Ba2InO3Cl (P4/nmm) by HSE06 hybrid DFT → computed E$_g$^dir 4.10 eV, computed electronic band gap E$_g$ with SOC included 3.40 eV
rhombohedral Ni$_8$MgCa$_3$ (R3m) by r2SCAN meta-GGA → Ni 3d orbital occupancy per atom 9.0, occupied Ni 3d band centre relative to E$_F$ -1.72 eV
tetragonal Mn$_5$VNb$_4$ (P4/mmm) by r2SCAN meta-GGA → Nb 4d partial density of states at the Fermi level per eV per Nb atom 0.48, V 3d partial density of states at the Fermi level per eV per V atom 0.33, Mn 3d partial density of states at the Fermi level per eV per Mn atom 0.51
cubic He$_2$CaZrF$_6$ (Fm-3m) by HSE06 hybrid DFT → computed E$_g$^dir 9.25 eV, computed electronic band gap E$_g$ with SOC included 9.21 eV